Relaxed structures from a DFT study of the asymmetric 48.2° grain boundary (5 -7 1)/(-1 -1 1) (Σ15) in L12 Al3Li

They can include metastable forms and reference structures, such as a clean host or a free molecule. Learned potentials proposed many of the starting structures, and made any amorphous part.

A form of the boundary (204 Al and 68 Li atoms), relaxed in r2SCAN:
272
Lattice="9.8003 0 -0.0045 4.9001 14.1455 -0.013 1.7661 -6.995 32.2066" pbc="T T T"
Al 0 0 0
Al 4.9 0 0
Li 2.45 7.073 0
Al 7.35 7.073 0
Al 4.086 4.806 0.454
Li 8.983 4.811 0.457
Al 6.54 11.877 0.47
Al 11.431 11.876 0.467
Li 5.723 2.555 0.93
Al 10.616 2.551 0.926
Al 8.171 9.614 0.929
Al 13.063 9.619 0.939
Li 2.45 0.282 1.369
Al 7.352 0.282 1.379
Al 4.897 7.354 1.395
Al 9.796 7.359 1.38
Al 6.541 5.09 1.843
Al 11.434 5.089 1.814
Al 8.984 12.154 1.835
Li 13.885 12.152 1.817
Al 3.277 2.831 2.325
Al 8.169 2.837 2.332
Al 5.725 9.893 2.319
Li 10.616 9.909 2.351
Al 9.805 0.562 2.746
Al 4.908 0.564 2.755
Li 7.352 7.641 2.773
Al 12.246 7.632 2.762
Li 4.086 5.368 3.235
Al 8.982 5.375 3.246
Al 6.528 12.445 3.224
Al 11.44 12.428 3.265
Al 5.725 3.12 3.704
Li 10.63 3.12 3.678
Al 8.173 10.198 3.725
Al 13.071 10.181 3.724
Al 2.439 0.817 4.091
Li 7.354 0.834 4.109
Al 4.904 7.908 4.157
Al 9.788 7.912 4.154
Al 11.421 5.634 4.541
Al 13.908 12.695 4.531
Al 6.538 5.643 4.599
Li 8.982 12.682 4.55
Al 3.261 3.436 5.146
Li 5.725 10.455 5.113
Al 8.209 3.365 5.162
Al 10.657 10.47 5.197
Al 4.884 1.166 5.462
Al 9.814 1.151 5.466
Li 12.257 8.232 5.502
Al 7.346 8.262 5.544
Al 4.056 5.94 6.037
Al 6.474 -1.145 6.051
Li 8.933 5.883 6.071
Li 1.571 -1.199 6.157
Li 5.73 3.696 6.602
Al 10.609 3.662 6.618
Al 8.222 10.743 6.611
Al 13.096 10.775 6.621
Al 2.392 1.409 6.791
Al 7.271 1.389 6.845
Al 9.722 8.464 6.847
Al 4.874 8.481 6.888
Al 4.079 -0.783 7.127
Al 8.908 -0.754 7.133
Al 11.451 6.242 7.123
Al 6.488 6.33 7.227
Li 10.657 10.726 8.325
Li 3.313 3.65 8.371
Li 8.231 3.642 8.393
Li 5.729 10.724 8.515
Al 5.855 -0.678 9.126
Al 5.809 2.103 9.104
Al 10.709 2.139 9.109
Li 13.19 6.389 9.148
Li 8.24 9.21 9.143
Al 13.098 9.229 9.089
Al 10.688 -0.656 9.164
Al 10.633 4.941 9.236
Al 8.284 6.39 9.209
Al 10.721 7.832 9.23
Al 8.12 12.044 9.227
Al 3.363 0.791 9.257
Al 8.284 0.799 9.289
Al 5.81 4.896 9.316
Al 5.761 7.82 9.349
Al 13.077 11.975 9.296
Li 4.978 -2.117 11.439
Al 9.898 -2.073 11.442
Al 9.828 3.531 11.443
Al 2.524 -0.662 11.512
Al 7.414 -0.682 11.526
Al 5.001 0.713 11.486
Li 9.871 0.744 11.529
Al 2.484 2.183 11.476
Al 7.377 2.179 11.451
Li 4.916 3.534 11.499
Al 12.299 4.95 11.457
Al 7.423 4.976 11.473
Al 4.949 6.362 11.511
Li 9.867 6.396 11.521
Al 7.416 7.815 11.505
Al 12.337 7.793 11.486
Al 9.868 9.218 11.497
Li 4.963 9.254 11.498
Al 7.413 10.639 11.464
Al 12.305 10.586 11.503
Li 1.694 -2.096 13.802
Al 6.592 -2.104 13.798
Al 4.151 -0.682 13.79
Al 9.051 -0.691 13.788
Li 6.598 0.741 13.808
Al 11.512 0.747 13.793
Al 4.137 2.144 13.805
Al 9.038 2.145 13.796
Al 6.582 3.566 13.791
Li 11.48 3.568 13.783
Al 4.133 4.972 13.806
Al 9.043 4.976 13.792
Li 6.594 6.391 13.794
Al 11.498 6.383 13.787
Al 9.051 7.817 13.794
Al 13.938 7.806 13.805
Al 6.587 9.216 13.804
Li 11.489 9.207 13.819
Al 9.039 10.638 13.78
Al 13.935 10.642 13.787
Al 3.324 -2.1 16.099
Li 8.23 -2.097 16.101
Al 5.777 -0.679 16.103
Al 10.676 -0.681 16.102
Li 3.325 0.731 16.096
Al 8.231 0.736 16.106
Al 5.775 2.148 16.104
Al 10.676 2.146 16.102
Li 8.226 3.563 16.101
Al 13.126 3.563 16.097
Al 5.776 4.98 16.101
Al 10.676 4.978 16.098
Al 8.22 6.39 16.096
Li 13.126 6.395 16.106
Al 5.775 7.808 16.1
Al 10.674 7.805 16.099
Li 8.222 9.223 16.102
Al 13.128 9.226 16.104
Al 10.676 10.636 16.088
Al 15.576 10.636 16.084
Al 2.517 -3.516 18.415
Al 7.413 -3.512 18.422
Li 4.962 -2.081 18.383
Al 9.864 -2.09 18.398
Al 2.513 -0.68 18.397
Al 7.401 -0.691 18.408
Al 4.954 0.743 18.415
Li 9.858 0.735 18.408
Al 7.408 2.151 18.41
Al 12.319 2.155 18.396
Li 4.972 3.558 18.419
Al 9.87 3.56 18.411
Al 7.414 4.981 18.406
Al 12.314 4.982 18.397
Al 4.94 6.38 18.409
Li 9.853 6.385 18.394
Al 7.401 7.817 18.414
Al 12.301 7.808 18.412
Al 9.859 9.23 18.404
Li 14.757 9.222 18.4
Al 4.146 -3.46 20.699
Al 9.039 -3.513 20.738
Al 6.584 -2.092 20.706
Li 11.489 -2.128 20.704
Al 4.115 -0.667 20.716
Al 9.036 -0.689 20.697
Li 6.585 0.73 20.681
Al 11.503 0.764 20.691
Al 9.028 2.15 20.729
Al 4.153 2.176 20.746
Li 11.535 3.592 20.703
Al 13.968 4.943 20.726
Li 6.58 6.382 20.673
Al 11.451 6.413 20.716
Al 9.038 7.808 20.676
Al 13.927 7.788 20.69
Al 6.624 3.595 20.759
Al 9.074 4.948 20.751
Al 6.554 9.199 20.76
Li 11.473 9.243 20.763
Al 3.374 -4.849 22.906
Al 10.69 -0.694 22.853
Al 10.642 2.23 22.887
Al 8.168 6.327 22.913
Al 13.089 6.336 22.945
Al 8.331 -4.918 22.975
Al 5.73 -0.706 22.972
Al 8.167 0.737 22.993
Al 5.818 2.185 22.967
Al 5.764 7.783 23.038
Al 3.354 -2.103 23.113
Li 8.211 -2.084 23.059
Li 3.261 0.737 23.054
Al 5.742 4.987 23.093
Al 10.643 5.023 23.099
Al 10.596 7.804 23.077
Li 10.723 -3.598 23.687
Li 8.221 3.484 23.809
Li 13.139 3.476 23.831
Li 5.795 -3.599 23.877
Al 9.964 0.796 24.976
Al 5.001 0.884 25.079
Al 7.544 7.88 25.07
Al 12.373 7.909 25.075
Al 11.577 -1.355 25.314
Al 6.73 -1.338 25.355
Al 9.181 5.737 25.357
Al 14.06 5.717 25.412
Al 3.355 -3.648 25.581
Al 8.23 -3.617 25.591
Li 10.722 3.43 25.6
Al 5.843 3.465 25.584
Li 14.881 8.325 26.045
Li 7.518 1.243 26.131
Al 12.396 1.186 26.165
Al 9.977 8.271 26.151
Li 4.195 -1.106 26.7
Al 9.106 -1.136 26.659
Al 6.638 5.975 26.736
Al 11.567 5.96 26.74
Al 5.795 -3.344 27.005
Al 8.243 3.761 27.04
Li 10.727 -3.329 27.089
Al 13.191 3.69 27.056
Al 9.914 1.483 27.603
Al 2.543 -5.569 27.671
Li 7.47 -5.556 27.652
Al 5.031 1.492 27.661
Al 6.664 -0.786 28.048
Al 11.548 -0.782 28.045
Li 9.097 6.292 28.093
Al 14.012 6.309 28.111
Al 3.381 -3.055 28.478
Al 8.279 -3.072 28.477
Li 5.822 4.006 28.524
Al 10.726 4.006 28.499
Al 5.011 -5.302 28.937
Al 9.924 -5.319 28.978
Al 7.47 1.751 28.956
Li 12.366 1.758 28.967
Al 4.206 -0.506 29.44
Li 9.1 -0.515 29.429
Al 11.544 6.562 29.447
Al 6.646 6.564 29.456
Li 5.836 -2.783 29.851
Al 10.727 -2.767 29.883
Al 8.282 4.29 29.87
Al 13.175 4.295 29.877
Li 2.567 -5.026 30.385
Al 7.468 -5.027 30.367
Al 5.018 2.037 30.388
Al 9.91 2.037 30.359
Al 6.656 -0.233 30.822
Al 11.555 -0.228 30.807
Al 9.1 6.844 30.823
Li 14.001 6.844 30.833
Al 3.389 -2.493 31.264
Al 8.281 -2.488 31.273
Al 5.835 4.576 31.276
Li 10.729 4.571 31.272
Al 5.021 -4.75 31.736
Al 9.911 -4.751 31.732
Li 7.469 2.316 31.746
Al 12.365 2.32 31.748

A form of the boundary (204 Al and 68 Li atoms), relaxed in r2SCAN:
272
Lattice="9.8003 0 0.0073 4.9001 14.1455 0.0058 2.003 -6.8648 32.1653" pbc="T T T"
Al 0 0 0
Li 2.45 7.073 0
Al 4.085 4.8 0.454
Li 8.981 4.803 0.455
Al 6.542 11.881 0.455
Al 11.437 11.882 0.467
Li 5.719 2.547 0.932
Al 10.622 2.545 0.93
Al 8.174 9.619 0.934
Al 13.068 9.623 0.934
Li 2.455 0.281 1.382
Al 7.352 0.274 1.392
Al 4.896 7.351 1.386
Al 9.799 7.358 1.377
Al 6.537 5.081 1.838
Al 11.434 5.09 1.809
Li 13.891 12.147 1.82
Al 8.993 12.16 1.833
Al 3.277 2.833 2.328
Al 8.17 2.824 2.337
Al 5.721 9.899 2.323
Li 10.627 9.911 2.354
Al 9.813 0.551 2.744
Al 4.909 0.564 2.768
Li 7.35 7.637 2.757
Al 12.245 7.63 2.755
Li 4.085 5.36 3.23
Al 8.984 5.369 3.231
Al 6.547 12.442 3.232
Al 11.433 12.429 3.266
Al 5.735 3.117 3.702
Li 10.642 3.117 3.682
Al 8.183 10.198 3.711
Al 13.074 10.188 3.732
Al 2.445 0.823 4.132
Li 7.352 0.83 4.127
Al 4.901 7.904 4.132
Al 9.789 7.909 4.14
Al 11.432 5.633 4.53
Al 13.903 12.692 4.53
Al 6.541 5.643 4.584
Li 9.001 12.705 4.557
Li 5.737 10.47 5.125
Al 3.268 3.424 5.154
Al 8.215 3.373 5.157
Al 10.633 10.48 5.215
Al 9.812 1.165 5.449
Al 4.895 1.179 5.489
Li 12.242 8.242 5.489
Al 7.34 8.257 5.5
Al 1.619 -1.183 6.028
Al 4.059 5.948 5.999
Li 8.947 5.866 6.047
Al 6.486 -1.135 6.097
Li 5.755 3.709 6.603
Al 10.652 3.654 6.618
Al 8.171 10.749 6.631
Al 13.095 10.778 6.605
Li 2.395 1.374 6.826
Al 7.311 1.382 6.852
Al 9.684 8.441 6.851
Al 4.866 8.474 6.856
Al 4.055 -0.785 7.149
Al 8.99 -0.776 7.131
Al 11.448 6.263 7.105
Al 6.494 6.346 7.2
Li 10.716 10.796 8.268
Li 3.392 3.7 8.353
Li 8.322 3.671 8.401
Li 5.842 10.803 8.403
Li 3.553 6.488 9.034
Al 1.109 -0.595 9.065
Al 5.936 -0.572 9.102
Al 5.926 2.189 9.108
Al 10.828 2.197 9.127
Al 8.397 6.477 9.139
Al 13.197 9.313 9.074
Al 10.734 5.006 9.249
Al 10.831 7.907 9.208
Al 8.36 9.304 9.169
Al 8.426 0.824 9.26
Al 3.491 0.873 9.278
Al 5.946 4.963 9.317
Al 5.934 7.982 9.289
Al 8.298 12.051 9.301
Li 13.213 12.074 9.297
Li 5.151 -2.026 11.44
Al 10.04 -1.987 11.432
Al 7.52 2.258 11.427
Al 9.966 3.61 11.44
Al 12.442 5.038 11.423
Al 2.66 -0.592 11.499
Al 7.546 -0.611 11.473
Al 5.127 0.814 11.488
Li 10.008 0.81 11.503
Al 2.62 2.274 11.484
Li 5.053 3.624 11.496
Al 7.567 5.063 11.452
Al 5.098 6.465 11.467
Li 10.001 6.472 11.505
Al 7.549 7.877 11.511
Al 12.464 7.868 11.453
Li 5.079 9.34 11.47
Al 10.006 9.309 11.455
Al 7.535 10.707 11.5
Al 12.462 10.68 11.467
Li 1.822 -2.007 13.799
Al 6.731 -2.022 13.785
Al 4.283 -0.6 13.773
Al 9.187 -0.609 13.772
Li 6.741 0.81 13.776
Al 11.646 0.832 13.777
Al 4.274 2.223 13.798
Al 9.177 2.223 13.777
Al 6.722 3.637 13.767
Li 11.617 3.659 13.769
Al 4.271 5.052 13.781
Al 9.182 5.06 13.779
Li 6.725 6.457 13.784
Al 11.64 6.469 13.763
Al 9.189 7.897 13.78
Al 14.08 7.885 13.78
Al 6.723 9.291 13.793
Li 11.638 9.292 13.782
Al 9.176 10.715 13.76
Al 14.075 10.724 13.762
Al 1.013 -3.43 16.082
Al 5.914 -3.43 16.082
Al 3.461 -2.021 16.092
Li 8.364 -2.018 16.085
Al 5.914 -0.603 16.085
Al 10.813 -0.597 16.083
Li 3.463 0.81 16.081
Al 8.368 0.814 16.079
Al 5.916 2.224 16.082
Al 10.813 2.232 16.081
Al 3.464 3.643 16.082
Li 8.364 3.643 16.082
Al 5.914 5.053 16.084
Al 10.812 5.061 16.083
Al 8.359 6.472 16.086
Li 13.265 6.476 16.084
Al 5.915 7.882 16.082
Al 10.813 7.888 16.08
Li 8.364 9.304 16.08
Al 13.266 9.307 16.073
Al 2.652 -3.438 18.403
Al 7.552 -3.429 18.405
Li 5.089 -2.007 18.383
Al 10.004 -2.005 18.372
Al 2.647 -0.599 18.385
Al 7.539 -0.611 18.385
Al 5.088 0.817 18.402
Li 10.002 0.829 18.381
Al 7.546 2.225 18.386
Al 12.457 2.233 18.384
Li 5.11 3.626 18.396
Al 10.006 3.648 18.398
Al 7.55 5.062 18.388
Al 12.453 5.063 18.367
Al 5.081 6.453 18.387
Li 9.986 6.475 18.389
Al 7.54 7.894 18.393
Al 12.445 7.885 18.392
Al 9.996 9.307 18.38
Li 14.906 9.292 18.366
Al 4.265 -3.395 20.698
Al 9.192 -3.422 20.665
Li 11.649 -2.055 20.695
Al 6.722 -2.023 20.71
Al 4.263 -0.582 20.712
Al 9.178 -0.591 20.654
Li 6.727 0.813 20.66
Al 11.629 0.821 20.698
Al 4.286 2.247 20.742
Al 9.16 2.222 20.713
Al 6.761 3.676 20.725
Li 11.675 3.662 20.668
Al 9.207 5.027 20.738
Al 14.107 5.012 20.681
Li 6.72 6.475 20.662
Al 11.601 6.472 20.677
Al 9.181 7.897 20.692
Al 14.068 7.877 20.666
Al 6.688 9.273 20.733
Li 11.576 9.311 20.725
Al 10.782 2.322 22.847
Li 3.514 -4.789 22.868
Al 8.429 -4.766 22.864
Al 10.793 -0.697 22.876
Al 5.993 2.28 22.916
Al 13.237 6.413 22.887
Al 8.301 6.461 22.905
Al 8.368 -2.018 22.996
Al 5.896 -0.621 22.957
Al 8.33 0.809 23.026
Al 5.899 5.088 23.038
Al 3.53 -2.028 23.091
Li 13.174 0.798 23.131
Al 10.801 5.096 23.057
Al 10.791 7.858 23.063
Al 15.618 7.881 23.1
Li 10.886 -3.517 23.762
Li 8.405 3.614 23.764
Li 13.336 3.585 23.812
Li 6.011 -3.51 23.897
Al 10.234 0.94 24.965
Al 7.737 8.062 25.034
Al 12.672 8.07 25.016
Al 5.279 1.022 25.06
Al 7.044 -1.156 25.314
Al 11.862 -1.189 25.309
Al 9.416 5.903 25.313
Li 14.332 5.912 25.339
Al 8.556 -3.464 25.534
Al 6.076 3.632 25.547
Al 3.633 -3.492 25.56
Li 10.973 3.577 25.562
Li 7.78 1.42 26.118
Al 10.241 8.42 26.068
Al 15.109 8.469 26.136
Al 12.668 1.338 26.166
Li 4.485 -0.956 26.676
Al 9.387 -0.972 26.665
Al 6.916 6.12 26.716
Al 11.832 6.107 26.676
Al 6.094 -3.194 26.95
Li 10.99 -3.184 27.04
Al 8.513 3.912 27.008
Al 13.46 3.861 27.011
Al 2.825 -5.406 27.635
Li 7.727 -5.419 27.608
Al 10.186 1.643 27.58
Al 5.295 1.652 27.635
Al 6.938 -0.623 28.025
Al 11.827 -0.619 28.033
Li 9.375 6.456 28.038
Al 14.283 6.463 28.033
Al 3.653 -2.903 28.433
Al 8.544 -2.913 28.454
Li 6.085 4.169 28.483
Al 10.992 4.169 28.463
Al 10.18 -5.156 28.933
Al 5.294 -5.143 28.899
Al 7.743 1.917 28.933
Li 12.642 1.925 28.935
Li 9.378 -0.351 29.408
Al 4.482 -0.345 29.41
Al 6.914 6.735 29.421
Al 11.819 6.721 29.396
Li 6.1 -2.625 29.811
Al 11.007 -2.613 29.842
Al 8.558 4.461 29.828
Al 13.45 4.452 29.836
Li 2.837 -4.862 30.345
Al 7.734 -4.875 30.332
Al 10.191 2.204 30.327
Al 5.293 2.196 30.356
Al 6.928 -0.073 30.787
Al 11.832 -0.066 30.779
Al 9.375 7.012 30.773
Li 14.273 7.005 30.782
Al 3.659 -2.338 31.23
Al 8.553 -2.334 31.231
Al 6.105 4.741 31.235
Li 11.008 4.739 31.233
Al 5.291 -4.596 31.698
Al 10.185 -4.596 31.71
Li 7.747 2.482 31.71
Al 12.643 2.485 31.711
Al 6.903 -6.865 32.165
Al 9.353 0.208 32.165

A form of the boundary (204 Al and 68 Li atoms), relaxed in r2SCAN:
272
Lattice="9.8003 0 -0.0068 4.9001 14.1455 -0.0103 1.8996 -6.9126 32.1954" pbc="T T T"
Al 0 0 0
Al 4.9 0 0
Li 2.45 7.073 0
Al 7.35 7.073 0
Al 4.086 4.803 0.454
Li 8.981 4.809 0.456
Al 6.541 11.878 0.471
Al 11.432 11.878 0.463
Li 5.721 2.552 0.936
Al 10.616 2.551 0.925
Al 8.171 9.617 0.927
Al 13.062 9.621 0.934
Li 2.454 0.283 1.369
Al 7.351 0.28 1.381
Al 4.892 7.353 1.391
Al 9.796 7.36 1.379
Al 6.536 5.086 1.842
Al 11.435 5.089 1.814
Al 8.987 12.156 1.83
Li 13.885 12.156 1.818
Al 3.275 2.83 2.334
Al 8.167 2.835 2.331
Al 5.721 9.895 2.315
Li 10.618 9.913 2.347
Al 4.909 0.565 2.765
Al 9.811 0.566 2.751
Li 7.345 7.638 2.761
Al 12.244 7.635 2.757
Li 4.081 5.366 3.234
Al 8.977 5.374 3.237
Al 6.533 12.443 3.227
Al 11.439 12.43 3.269
Al 5.721 3.114 3.719
Li 10.629 3.124 3.671
Al 8.175 10.199 3.713
Al 13.066 10.186 3.722
Al 2.445 0.816 4.105
Li 7.353 0.836 4.113
Al 4.894 7.91 4.145
Al 9.786 7.909 4.139
Al 11.416 5.636 4.54
Al 13.914 12.699 4.531
Al 6.532 5.643 4.59
Li 8.988 12.683 4.552
Li 5.728 10.452 5.1
Al 3.258 3.429 5.164
Al 8.207 3.369 5.152
Al 10.645 10.467 5.207
Al 4.876 1.162 5.494
Al 9.815 1.161 5.465
Al 7.335 8.25 5.507
Li 12.244 8.242 5.498
Al 4.046 5.949 6.023
Li 8.927 5.88 6.046
Al 6.483 -1.14 6.052
Li 1.58 -1.217 6.156
Li 5.74 3.704 6.621
Al 10.614 3.67 6.608
Al 8.205 10.702 6.638
Al 13.116 10.793 6.608
Al 2.38 1.386 6.82
Al 7.281 1.388 6.852
Al 9.685 8.438 6.85
Al 4.864 8.487 6.873
Al 4.089 -0.827 7.148
Al 8.932 -0.739 7.129
Al 11.434 6.261 7.119
Al 6.479 6.34 7.212
Li 10.7 10.774 8.264
Li 3.35 3.687 8.378
Li 8.297 3.656 8.399
Li 5.798 10.725 8.495
Al 5.923 -0.619 9.095
Al 10.757 -0.641 9.139
Al 5.917 2.148 9.128
Al 10.774 2.183 9.115
Li 3.503 6.457 9.075
Al 13.158 9.289 9.097
Al 10.688 4.974 9.246
Al 8.352 6.445 9.164
Al 10.784 7.886 9.225
Al 8.331 9.284 9.183
Li 3.42 0.778 9.269
Al 8.373 0.848 9.284
Al 5.893 4.935 9.316
Al 5.899 7.948 9.313
Al 8.179 12.039 9.265
Al 13.132 12.018 9.299
Al 9.947 -2.035 11.448
Al 12.376 4.996 11.435
Li 5.046 -2.049 11.453
Al 2.581 -0.63 11.513
Al 7.47 -0.629 11.516
Al 5.051 0.768 11.464
Li 9.948 0.781 11.519
Al 2.554 2.224 11.453
Al 7.455 2.225 11.461
Li 4.979 3.575 11.485
Al 9.895 3.576 11.451
Al 7.497 5.02 11.469
Al 5.034 6.423 11.479
Li 9.939 6.433 11.516
Al 7.489 7.84 11.53
Al 12.401 7.836 11.472
Li 5.01 9.28 11.507
Al 9.93 9.267 11.485
Al 12.37 10.636 11.51
Al 7.456 10.672 11.492
Al 6.652 -2.056 13.797
Li 1.753 -2.038 13.808
Al 4.211 -0.636 13.793
Al 9.106 -0.642 13.784
Li 6.648 0.788 13.793
Al 11.568 0.795 13.785
Al 4.198 2.191 13.8
Al 9.096 2.189 13.793
Al 6.644 3.61 13.783
Li 11.545 3.61 13.767
Al 4.197 5.017 13.793
Al 9.109 5.02 13.792
Li 6.655 6.424 13.8
Al 11.568 6.427 13.778
Al 14.01 7.848 13.801
Al 9.116 7.858 13.797
Al 6.655 9.26 13.805
Li 11.56 9.251 13.818
Al 9.098 10.68 13.774
Al 14.001 10.689 13.78
Li 8.288 -2.051 16.097
Al 3.382 -2.05 16.097
Al 5.834 -0.632 16.094
Al 10.738 -0.631 16.092
Li 3.385 0.784 16.098
Al 8.289 0.783 16.096
Al 5.835 2.195 16.098
Al 10.74 2.196 16.093
Li 8.289 3.609 16.097
Al 13.189 3.609 16.09
Al 5.838 5.022 16.1
Al 10.743 5.022 16.095
Al 8.288 6.434 16.097
Li 13.193 6.433 16.095
Al 5.84 7.848 16.101
Al 10.743 7.849 16.1
Li 8.289 9.269 16.096
Al 13.196 9.267 16.096
Al 10.739 10.681 16.086
Al 15.639 10.681 16.08
Al 2.577 -3.472 18.414
Al 7.48 -3.463 18.419
Li 5.017 -2.033 18.375
Al 9.923 -2.043 18.388
Al 2.567 -0.631 18.392
Al 7.461 -0.641 18.397
Al 5.01 0.79 18.416
Li 9.923 0.793 18.393
Al 7.469 2.197 18.401
Al 12.38 2.2 18.4
Li 5.033 3.607 18.426
Al 9.933 3.608 18.41
Al 7.482 5.029 18.401
Al 12.38 5.026 18.394
Al 5.01 6.422 18.408
Li 9.929 6.429 18.4
Al 7.472 7.859 18.409
Al 12.367 7.853 18.4
Al 9.925 9.273 18.396
Li 14.825 9.256 18.386
Al 9.121 -3.454 20.701
Al 4.208 -3.419 20.683
Li 11.567 -2.063 20.687
Al 6.648 -2.049 20.708
Al 4.177 -0.619 20.721
Al 9.089 -0.622 20.664
Li 6.638 0.784 20.677
Al 11.544 0.794 20.714
Al 9.08 2.197 20.724
Al 6.683 3.641 20.742
Li 11.599 3.642 20.708
Al 9.123 4.992 20.732
Al 14.024 4.993 20.74
Li 6.63 6.436 20.675
Al 11.527 6.449 20.73
Al 9.107 7.847 20.678
Al 13.997 7.848 20.68
Al 6.63 9.253 20.745
Li 11.531 9.266 20.74
Al 4.201 2.221 20.758
Al 3.446 -4.801 22.894
Al 8.398 -4.821 22.929
Al 10.679 -0.73 22.881
Al 5.89 2.244 22.947
Al 10.685 2.283 22.877
Al 8.204 6.369 22.91
Li 13.158 6.44 22.925
Al 8.247 -2.067 23.011
Al 5.793 -0.669 22.968
Al 8.226 0.773 23.029
Al 3.42 -2.072 23.097
Li 13.075 0.76 23.118
Al 5.804 5.034 23.078
Al 10.661 5.069 23.065
Al 10.655 7.836 23.098
Al 5.82 7.859 23.054
Li 10.779 -3.507 23.699
Li 13.228 3.531 23.815
Li 8.281 3.561 23.794
Li 5.877 -3.557 23.929
Al 10.099 0.877 24.981
Al 12.489 8.044 25.046
Al 5.144 0.956 25.075
Al 7.646 7.956 25.065
Al 11.713 -1.27 25.321
Al 6.893 -1.221 25.343
Al 9.297 5.829 25.341
Al 14.198 5.831 25.373
Al 3.462 -3.576 25.586
Al 8.372 -3.484 25.555
Al 5.964 3.547 25.586
Li 10.837 3.513 25.573
Li 14.997 8.434 26.038
Li 7.651 1.338 26.148
Al 10.095 8.357 26.141
Al 12.531 1.268 26.171
Li 4.334 -1.025 26.696
Al 9.243 -1.032 26.686
Al 6.763 6.056 26.729
Al 11.702 6.055 26.699
Al 5.933 -3.249 26.986
Al 8.371 3.848 27.042
Al 13.319 3.788 27.029
Li 10.85 -3.235 27.093
Li 7.59 -5.465 27.641
Al 10.045 1.574 27.603
Al 2.664 -5.481 27.662
Al 5.161 1.582 27.654
Al 11.684 -0.693 28.048
Al 6.791 -0.692 28.055
Li 9.224 6.381 28.081
Al 14.132 6.401 28.088
Al 3.511 -2.968 28.471
Al 8.403 -2.981 28.481
Li 5.948 4.093 28.523
Al 10.857 4.103 28.474
Al 5.138 -5.212 28.924
Al 10.045 -5.226 28.967
Al 7.6 1.843 28.957
Li 12.497 1.852 28.959
Al 4.334 -0.417 29.436
Li 9.233 -0.421 29.432
Al 6.767 6.651 29.443
Al 11.668 6.652 29.429
Li 5.959 -2.695 29.846
Al 10.856 -2.677 29.878
Al 8.411 4.382 29.862
Al 13.303 4.387 29.859
Li 2.692 -4.938 30.375
Al 7.591 -4.939 30.364
Al 5.143 2.128 30.38
Al 10.042 2.131 30.351
Al 6.781 -0.143 30.814
Al 11.685 -0.135 30.803
Al 9.226 6.937 30.812
Li 14.123 6.934 30.824
Al 3.516 -2.404 31.26
Al 8.406 -2.399 31.266
Al 5.961 4.667 31.269
Li 10.857 4.665 31.258
Al 5.146 -4.661 31.73
Al 10.037 -4.66 31.722
Li 7.597 2.408 31.738
Al 12.491 2.414 31.739
